Heusler MnRu2Ga [Fm-3m]
functional: DFT (PBEsol)
remark: not the ground state
density of electronic states g(E) within roughly 0.2 eV on either side of the Fermi level: 0.335 states/eV per atom
average Fermi velocity: 3.479 10⁵ m/s
spin polarization near EF: 62.80 %
largest single-site spin moment (m_max): 2.501 μB

Pd2Ca3 [R-3], neutral Pd-on-Ca antisite (Pd_Ca) (10-fold site), supercell of 30 atoms
functional: BEEF-vdW
density of electronic states g(E) within roughly 0.4 eV on either side of the Fermi level: 0.444 states/eV per atom

CdV2Br6, neutral missing Br atom (Va_Br) (next to 3 V) in a sheet, supercell of 27 atoms
functional: HSE06+SOC
remark: not the ground state
IP: 5.02 eV

TaFeBa2O6 [Fm-3m], neutral Fe-on-Ta antisite (Fe_Ta), supercell of 40 atoms
functional: r2SCAN meta-GGA
remark: not the ground state
cell spin magnetic moment: 23 μB
largest single-site spin moment (m_max): 4.106 μB

Cu2ScO4 [C2/c], Zr atom occupying a Sc lattice site (Zr_Sc), 1 of 4 replaced
functional: r2SCAN+D3(BJ)-ATM
remark: doubtful: the cells may differ in a second way, such as a distortion that only some of them made, so their differences needn't come from the stated change
density of electronic states g(E) within roughly 0.4 eV on either side of the Fermi level: 0.235 states/eV per atom

L12 Pt3Ti(311) surface, film thickness 7.1 Å
functional: r2SCAN+SOC
density of electronic states g(E) within roughly 0.2 eV on either side of the Fermi level: 0.671 states/eV per atom

inverse perovskite InTi3N, Ge atom occupying an In lattice site (Ge_In), 1 of 8 replaced
functional: r2SCAN meta-GGA
cell length a: 4.169 Å
average bond length at the dopant site (12 nearest neighbors): 2.821 Å
lattice volume change on a per-atom basis: -0.867 %

SnAu2Ba2(100) surface [Immm], film thickness 9.5 Å
functional: DFT-LDA
specific surface energy: 0.91 J m⁻²